DFT results

At the r²SCAN+rVV10 level, the band of the O-H stretch of weakly hydrogen-bonded OH bonded to Si (the higher in wavenumber of 2 such; 2 modes per cell) at the reacting site before the step O-H* + Ru(EtCp)(dmpd) → O-Ru(EtCp)* + Hdmpd (dmpd = 2,4-dimethylpentadienyl) on (101)-oriented alpha-cristobalite SiO$_2$ with 4.9 Q3 Si-OH surface sites per nm² (slab model with a cell area of 1.6 nm²) (remark: such values missed their lab check in r2SCAN+rVV10) shows a mean harmonic wavenumber weighted by IR intensity of 3773 cm^-1 and a ν̃_harm with H replaced by ²H of 2747 cm^-1.